Calculated properties

| formula | symmetry | method | formation energy from the elements [eV per atom] |
|---|---|---|---|
| Be3Rh4Si | Im-3m | r2SCAN | -0.8 |
| Cs4Zr3Br12 | R-3m | r2SCAN+rVV10 | -1.8 |